crystal & symmetry & case & theory & remark & result \\
\hline
monoclinic Sc$_2$AlIn$_2$GaN$_6$ & C2 & - & r2SCAN+rVV10 & doubtful: it includes the strain energy of another functional's geometry & energy relative to the composition-weighted average of Sc$_2$AlIn$_3$N$_6$ and Sc$_2$AlGa$_3$N$_6$ in their C2/m forms 20.06 meV/atom \\
orthorhombic ordered Zr$_{0.5}$Ti$_{0.5}$O$_2$ & Pmn2$_1$ & (100) face, 7.8 Å thick & vdW-DF-C09 & - & electron affinity (EA) 3.41 eV \\
tetragonal In$_4$AsP$_2$Sb & I$\bar{4}$2m & - & GGA-PBEsol & - & theoretical density 5.276 g cm⁻³; mean nearest-neighbour (NN) spacing 2.611 Å; cell length a 6.089 Å; c lattice constant 12.19 Å; average distance between P and its 4 nearest neighbours 2.582 Å; average distance between As and its 4 nearest neighbours 2.624 Å \\
cubic germanium diselenide (GeSe$_2$) & Pa$\bar{3}$ & (110) face, 7.2 Å thick & GGA-PBEsol & - & DOS at the Fermi level 0.350 states/eV per atom \\
Pu2C3-type lanthanum sesquicarbide & - & - & GGA-PBE & - & near-Fermi-level density of states (DOS, window half-width ≈ 0.4 eV) 0.663 states/eV per atom \\
FeB-type YNi & - & (001) face, 5.4 Å thick & GGA-PBEsol & - & E$_{vac}$ − E$_F$ 3.01 eV \\
Ga2AlAs3 & P3m1 & (11-20) surface, 6.0 Å film & PET-OMat-S (machine-learned potential) & - & surface energy γ 0.64 J/m2 \\
PbSn3O4 & P4mm & - & HSE06@PBE & - & calculated min. direct gap 0.694 eV \\
L10 iron platinum & - & (110) face, 7.6 Å thick & GGA-PBE & doubtful: it includes the strain energy of another functional's geometry & surface energy γ 2.19 J/m2 \\
Ca2Sn2SiGeO10 & C2 & - & HSE03 & - & calculated band gap 4.53 eV \\
WMoS4 & - & sheet & GGA-PBE & - & E$_{vac}$ − E$_F$ 5.71 eV \\
orthorhombic Cu$_2$NiSn & Cmcm & (001) face, 8.7 Å thick & BLYP & - & calculated band gap 0.00 eV \\
monoclinic Bi$_3$SbTe$_6$ & Cm & - & SevenNet-0+D3(BJ) (machine-learned potential) & - & enthalpy of formation -0.22 eV atom⁻¹ \\
rhombohedral InAlO$_3$ & R3c & - & SevenNet-0 (machine-learned potential) & - & shear modulus (VRH average) 81.35 GPa; Young's modulus E in the Hill approximation 208.9 GPa; C$_{11}$ 325.4 GPa; C$_{12}$ 140.4 GPa; C$_{13}$ 86.78 GPa; C$_{33}$ 218.5 GPa \\
rock-salt tin monoselenide & - & In replacing Sn, substituted fraction x = 1/16 & GGA-PBE & - & cell length a 6.048 Å; mean dopant-site bond length (CN = 6) 3.031 Å; volume change per atom -0.397 % \\
trigonal BAl$_3$P$_2$As$_2$ & P3m1 & neutral antisite Al on the As sublattice (next to 1 Al and 3 B), pure-element reservoirs, 32-atom supercell & GGA-PBEsol & - & E$_{form}$ 1.88 eV \\